DFT results

cubic Y2Zn3Sb4 (P-43m), at 1 GPa | SevenNet-l3i5 (machine-learned potential) | V/N 32 Å³/atom
tetragonal PbTi2SnO6 (P4/mmm) | MACE-MPA-0 (machine-learned potential) | V/N 12 Å³/atom
tetragonal CoNiCuAl (P4mm), on the lattice of IrNiCuAl | LAK (remark: doubtful) | mean magnitude of the group velocity on the Fermi surface 3.200 10⁵ m/s
cubic strontium titanium oxide (Pm-3m), started as Pm-3m | DFT (PBEsol) | Poisson's ratio (Voigt–Reuss–Hill average) 0.238 | longitudinal sound velocity vl (polycrystalline) 8.139 km s⁻¹ | vt (polycrystal) 4.773 km s⁻¹ | ΘD (elastic) 691.5 K [lab value: Poisson's ratio 0.232 (bulk), longitudinal speed of sound 8.029 km/s (perovskite, cubic, 298 K, Hill average of single-crystal constants, ultrasonic pulse), transverse speed of sound 4.77 km/s (perovskite, isotropic aggregate value), Debye temperature 433 K (oxygen-deficient, n-type)]
InScZnO4 (R3m), -2% uniaxial strain along [11-20] | SevenNet-l3i5 (machine-learned potential) | strain energy per atom 2.244 meV per atom | uniaxial normal stress (compression negative) -2.755 GPa
rhombohedral ordered Sc0.8Al0.2N (R-3m) | optB88-vdW (remark: doubtful: it includes the strain energy of another functional's geometry) | ΔEf -2.2 eV/atom
ZrRuN2 (R-3m), +1.5% uniaxial strain along [11-20] | DFT (PBEsol) | strain energy per atom 3.403 meV per atom | uniaxial normal stress (compression negative) 7.148 GPa
ordered NbSe1.5S0.5, 2D sheet, +2.25% biaxial strain in its plane | GFN1-xTB (tight binding) | near-Fermi-level density of states (DOS, window half-width ≈ 0.2 eV) 1.421 states/eV per atom | strain energy per atom 6.656 meV per atom | average in-plane stress σ2D (+ tensile, − compressive) 1.387 N/m
orthorhombic HfSi2O6 (C222) | r2SCAN meta-GGA (remark: doubtful) | harmonic average of the effective mass of holes over crystal directions 2.249 m_0
tetragonal Mo6PtAl (P-4m2) | EAM (force field) | V/N 16 Å³/atom
hexagonal La3Hg (P63/mmc) | DFT (PBE) (remark: doubtful: it includes the strain energy of another functional's geometry) | ΔEf -0.2 eV/atom
In4Se3S (P-3m1), P-3m1 order with 0% unlike pairs | HSE06 hybrid DFT (remark: doubtful: it includes the strain energy of another functional's geometry) | energy relative to the ordered P3m1 structure -0.193 meV per atom
B2 indium(III) antimonide | DFT (PBEsol) | bulk modulus B 54 GPa [lab value: InSb (zincblende, F-43m): bulk modulus 47 GPa]
LuScTe2 (R-3m) | SevenNet-0 (machine-learned potential) | single-crystal elastic constant C44 40.76 GPa | Poisson's ratio (Voigt–Reuss–Hill average) 0.349 | longitudinal sound velocity vl (polycrystalline) 3.332 km s⁻¹ | vt (polycrystal) 1.606 km s⁻¹ | ΘD (elastic) 179.9 K
perovskite SrTaNO2 (I4/mcm), +4.5% biaxial strain in the (100) plane | DFT (PBEsol) | harmonic average of the effective mass of holes over crystal directions 0.392 m_0 | strain energy per atom 61.74 meV per atom | ⟨σ∥⟩ (tension positive) 16.00 GPa
La4N2Se3 (Pnnm) | SevenNet-l3i5 (machine-learned potential) | V/N 26 Å³/atom